Calculated properties

In2.5Ga4.5Te10 (No. 155), substitutionally disordered alloy
functional: HSE06
calculated bandgap energy: 1.68 eV

C14H10Li2O6 (10-3) surface (No. 14), H (out of C2H2O) termination above H (out of C2H2), C (out of C2H2O4), half a layer of C2H2, C, O (out of C2H2O), LiC, C2H2 (out of C2H2O), C4H4O4 (out of C6H6O4), C, C2HO (out of C2H2O) and LiC, from the bulk band edges
functional: HSE06
electron affinity: 3.69 eV

MnRhSi (100) surface (No. 62), Mn termination above Rh
functional: r2SCAN
work function φ: 3.92 eV

Cs3SbS4·H2O (P21/c), (010) surface, ending in half a plane of S over Cs, Cs, H, Cs, HO, 3 S, Sb, Sb, 3 S, HO, Cs, H, Cs, Cs and 2 S
functional: r²SCAN+rVV10
surface energy: 0.26 J m-2

LaGdHf2O7 (Imma), neutral O vacancy, site 4e at 0 0.25 0.83, O-rich
functional: r2SCAN
formation energy before geometry optimization: 6.73 eV
ΔM_net: 0.0 μB

MgO6Pd2Pt (No. 65), N replacing O, site 8p at 0.21 0.37 0, in equilibrium with the phases into which the crystal would decompose
functional: r²SCAN with HSE06 band edges
defect formation energy ΔHD,q (q = +1, EF = EV): 3.52 eV
defect formation energy ΔHD,q (q = 0, EF = EV): 3.14 eV
defect formation energy ΔHD,q (q = -1, EF = EV): 3.37 eV

clinoenstatite-type GeMgO3 (110) surface, O termination above Mg
functional: r2SCAN
surface energy: 1.03 J m-2

As2CrTi (01-11) surface (No. 164), Cr termination above 2 As
functional: r2SCAN
Δz of surface Cr (positive away from the slab center): -0.38 Å

Zr3CN2 (P-3m1), (10-11) surface, ending in half a plane of Zr over N, Zr and C
functional: r2SCAN
work function φ: 2.59 eV

Cu9O2(PO4)4(OH)2 (P-1), (01-1) surface, ending in O over Cu
functional: r2SCAN
surface energy: 0.63 J m-2

Al2Sc5Te2 (No. 64), neutral missing Al atom, Al-rich
functional: r2SCAN
E_form: 2.57 eV

Al2Ca2Hf2O9 (No. 60), missing Ca atom
functional: HSE06
trap level Et − Ev (-/2-): 1.32 eV
trap depth Ec − Et (-/2-): 5.53 eV

Bi6SiTe10 (0001) surface (No. 166), Te termination above Bi, Te, Bi, Te, Te, Bi, Te and Si, from the bulk band edges
functional: r²SCAN+rVV10
electron affinity: 4.36 eV

ScFeB4 (Pbam), neutral B vacancy, site 4h at 0.11 0.55 0.5, B-rich
functional: r2SCAN
E_form: 1.90 eV

ordered TiGe0.75Si0.25 (001) surface (No. 11), Ge termination above Ti
functional: r2SCAN
half the trace of the surface stress tensor (tensile positive): 2.5 N/m

ordered CuIn0.5Al0.5Te2 (No. 121), Mg replacing In, in the growth that favours it most
functional: r²SCAN+rVV10 with HSE06 band edges
formation energy ΔEf with the Fermi level at the center of the bandgap: 0.02 eV

La3Sb5Zr (0001) surface (No. 193), half a layer of ZrSb2 termination above La3Sb3
functional: r²SCAN+rVV10
surface energy: 1.08 J m-2

YZrSb (I4/mmm), (110) surface, ending in Zr over YSb and, on the other side, ending in YSb over Zr
functional: r²SCAN+rVV10
surface energy γ̄ (mean of top and bottom surfaces): 1.40 J m-2
mean surface stress (fxx + fyy)/2 (tension positive): 1.0 N/m

CoGeTe (No. 61), missing Co atom, in the growth that favours it most
functional: r²SCAN with HSE06 band edges
defect formation energy ΔHD,q (q = +1, EF = EV): 1.55 eV
defect formation energy ΔHD,q (q = 0, EF = EV): 1.86 eV
defect formation energy ΔHD,q (q = -1, EF = EV): 3.01 eV

HfSiO4 (I41/amd), La on Hf's site next to Y on Hf's site
functional: r2SCAN
association energy (energy cost of separating the pair) for La_{Hf}^• + Y_{Hf}′ → (La_{Hf}-Y_{Hf})^×: 0.27 eV
association energy (energy cost of separating the pair) for La_{Hf}^× + Y_{Hf}′ → (La_{Hf}-Y_{Hf})′: 0.06 eV
association energy (energy cost of separating the pair) for La_{Hf}′ + Y_{Hf}′ → (La_{Hf}-Y_{Hf})′′: -0.31 eV

CuO4Se (120) surface (No. 11), O termination above O
functional: r2SCAN
calculated Eg,surf: 0.80 eV

Al3NO3 (No. 166), N on the O site
functional: r²SCAN with HSE06 band edges
trap level Et − Ev (2+/+): 0.41 eV
trap depth Ec − Et (2+/+): 5.44 eV
trap level Et − Ev (+/0): 0.86 eV
trap depth Ec − Et (+/0): 4.99 eV
trap level Et − Ev (0/-): 1.77 eV
trap depth Ec − Et (0/-): 4.09 eV

chalcopyrite AgInTe2 (001) surface, half a layer of Te termination above AgIn
functional: r²SCAN+rVV10
surface energy: 0.60 J m-2

CaGa2Se4 (No. 97), missing Se atom, in the growth that favours it most
functional: r²SCAN+rVV10 with HSE06 band edges
remark: further charges may be stable
defect formation energy ΔHD,q (q = +2, EF = EV): 0.19 eV
defect formation energy ΔHD,q (q = +1, EF = EV): 1.22 eV
defect formation energy ΔHD,q (q = 0, EF = EV): 1.92 eV
defect formation energy ΔHD,q (q = -1, EF = EV): 4.02 eV
defect formation energy ΔHD,q (q = -2, EF = EV): 6.11 eV